Simulation summary

DFT-LDA run on YPo (space group No. 225), (001)-oriented surface, film thickness 15.6 Å finished: work function = 3.53 eV